At the HSE06 hybrid DFT level, BaMoO$_4$ (#11) shows an average nearest-neighbor distance around Ba (CN = 9) of 2.886 angstrom.